[r2SCAN] rhombohedral perovskite lanthanum aluminate, defect pair of Si at the Al position and a vacancy on the Al sublattice, charge -2, C1 symmetry, atom: the defect's Si, with 6 O as neighbours: Einstein frequency along the stiffest axis (all other atoms fixed) = 588 cm-1, Einstein wavenumber along the intermediate principal axis (all other atoms fixed) = 458 cm-1, lowest principal Einstein frequency of the atom with the rest of the lattice held fixed = 456 cm-1
[r2SCAN] CuAu-I ordered InGaAs2 (space group P-4m2), C on As's site next to C on As's site, In and Ga in alternate (001) planes (the real alloy is mostly random), charge +2, C1 symmetry, atom: one of the defect's two C, with 1 C and 1 Ga as neighbours: Einstein frequency along the stiffest axis (all other atoms fixed) = 1344 cm-1, Einstein wavenumber along the intermediate principal axis (all other atoms fixed) = 261 cm-1, lowest principal Einstein frequency of the atom with the rest of the lattice held fixed = 206 cm-1
[r2SCAN] 4H-silicon carbide, defect pair of P at the Si position and N in an interstitial position, 4H polytype, charge +1, C1 symmetry, atom: the defect's P, with 4 C as neighbours: Einstein frequency along the stiffest axis (all other atoms fixed) = 593 cm-1, Einstein wavenumber along the intermediate principal axis (all other atoms fixed) = 525 cm-1, lowest principal Einstein frequency of the atom with the rest of the lattice held fixed = 512 cm-1
[RPBE at r2SCAN's lattice] Si2N2O (space group Cmc21), F on O's site next to a vacancy of N, charge -1, C1 symmetry, atom: the defect's F, with 1 Si as neighbours: Einstein frequency along the stiffest axis (all other atoms fixed) = 532 cm-1
[HSE06 at r2SCAN's lattice] cubic scandium oxide (space group Ia-3), Al at the Sc position, charge +1, C1 symmetry, atom: the defect's Al, with 5 O as neighbours: Einstein frequency along the stiffest axis (all other atoms fixed) = 459 cm-1
[r2SCAN] low quartz (silica), defect pair of Al at the Si position and Sn at the Si position, charge 0, C1 symmetry, atom: the defect's Al, with 4 O as neighbours: Einstein frequency along the stiffest axis (all other atoms fixed) = 608 cm-1, Einstein wavenumber along the intermediate principal axis (all other atoms fixed) = 507 cm-1, lowest principal Einstein frequency of the atom with the rest of the lattice held fixed = 389 cm-1
[r2SCAN] hafnium oxide (space group Pca2_1), defect pair of H in an interstitial position and interstitial O, charge -3, C1 symmetry, atom: the defect's O, with 3 Hf, 4 O and 1 H as neighbours: Einstein frequency along the stiffest axis (all other atoms fixed) = 674 cm-1, Einstein wavenumber along the intermediate principal axis (all other atoms fixed) = 607 cm-1, lowest principal Einstein frequency of the atom with the rest of the lattice held fixed = 465 cm-1
[r2SCAN] fluorite calcium fluoride, defect pair of interstitial F and H in an interstitial position, charge 0, C3v symmetry, atom: the defect's F, with 1 H, 8 F and 3 Ca as neighbours: Einstein frequency along the stiffest axis (all other atoms fixed) = 737 cm-1, Einstein wavenumber along the intermediate principal axis (all other atoms fixed) = 307 cm-1, lowest principal Einstein frequency of the atom with the rest of the lattice held fixed = 305 cm-1
[r2SCAN] anatase (titanium dioxide), defect pair of Mg at the Ti position and N at the O position, charge 0, C1 symmetry, atom: the defect's N, with 1 O and 2 Ti as neighbours: Einstein frequency along the stiffest axis (all other atoms fixed) = 745 cm-1, Einstein wavenumber along the intermediate principal axis (all other atoms fixed) = 664 cm-1, lowest principal Einstein frequency of the atom with the rest of the lattice held fixed = 233 cm-1
[r2SCAN] zincblende indium phosphide, defect pair of O at the P position and H in an interstitial position, charge +2, Cs symmetry, atom: the defect's O, with 1 H and 2 In as neighbours (remark: the structure may be metastable in r2SCAN): Einstein frequency along the stiffest axis (all other atoms fixed) = 896 cm-1, Einstein wavenumber along the intermediate principal axis (all other atoms fixed) = 340 cm-1, lowest principal Einstein frequency of the atom with the rest of the lattice held fixed = 216 cm-1
[r2SCAN] zincblende aluminum arsenide, defect pair of C at the As position and O at the As position, charge 0, Cs symmetry, atom: the defect's O, with 3 Al as neighbours (remark: further local modes may be missing): Einstein frequency along the stiffest axis (all other atoms fixed) = 421 cm-1, Einstein wavenumber along the intermediate principal axis (all other atoms fixed) = 410 cm-1, lowest principal Einstein frequency of the atom with the rest of the lattice held fixed = 309 cm-1
[r2SCAN] Cu2O (space group Pn-3m), vacancy of O next to interstitial H, charge -1, C2v symmetry, atom: the defect's H, with 4 Cu as neighbours: Einstein frequency along the stiffest axis (all other atoms fixed) = 1207 cm-1, Einstein wavenumber along the intermediate principal axis (all other atoms fixed) = 988 cm-1, lowest principal Einstein frequency of the atom with the rest of the lattice held fixed = 550 cm-1
[r2SCAN] diamond-cubic germanium (space group Fd-3m), defect pair of a substitutional Bi atom and a substitutional Si atom, at the measured lattice, charge +1, C3v symmetry, atom: the defect's Si, with 3 Ge and 1 Bi as neighbours: Einstein frequency along the stiffest axis (all other atoms fixed) = 357 cm-1, Einstein wavenumber along the intermediate principal axis (all other atoms fixed) = 357 cm-1, lowest principal Einstein frequency of the atom with the rest of the lattice held fixed = 324 cm-1
[r2SCAN] α-quartz germanium dioxide (space group P3_121), defect pair of P at the Ge position and a vacancy on the O sublattice, charge -1, C1 symmetry, atom: the defect's P, with 4 O as neighbours: Einstein frequency along the stiffest axis (all other atoms fixed) = 846 cm-1, Einstein wavenumber along the intermediate principal axis (all other atoms fixed) = 692 cm-1, lowest principal Einstein frequency of the atom with the rest of the lattice held fixed = 638 cm-1
[PBEsol at r2SCAN's lattice] C (space group Fd-3m), N on C's site next to a vacancy of C, charge -2, nearly C3v symmetry, atom: the defect's N, with 3 C as neighbours: Einstein frequency along the stiffest axis (all other atoms fixed) = 938 cm-1
[r2SCAN] α-tin monoxide (space group P4/nmm), defect pair of In at the Sn position and N at the O position, charge 0, Cs symmetry, atom: the defect's N, with 3 Sn and 1 In as neighbours: Einstein frequency along the stiffest axis (all other atoms fixed) = 541 cm-1, Einstein wavenumber along the intermediate principal axis (all other atoms fixed) = 529 cm-1, lowest principal Einstein frequency of the atom with the rest of the lattice held fixed = 434 cm-1